- Hf6PtAl2 [P-62m], -3% biaxial strain in the (11-20) plane: vdW-DF-cx electronic density of states near the Fermi level (within about 0.2 eV) 0.835 states/eV per atom, energy relative to the unstrained structure 26.49 meV per atom, average in-plane normal stress (+ tensile, − compressive) -7.301 GPa
- Ag4CuGaAs [P4/mmm]: SevenNet-0 (machine-learned potential) (remark: doubtful: it relaxed to a cell whose proportions differ from the given one's by over 8%) formation energy 0.04 eV per atom
- MnMg3Se4 [P-42m]: N12 (remark: doubtful) directionally averaged hole effective mass (harmonic mean) 1.354 m0
- sodium bismuth fluoride [P4/mmm]: r2SCAN meta-GGA volume 14.1 A^3/atom